CH/PtTeS heterobilayer by r2SCAN+rVV10 with HSE06 band edges (remark: unreliable, as it has next to no gap; this method failed a lab check: barrier for holes) → band offset VBM(PtTeS) − VBM(CH) -0.457 eV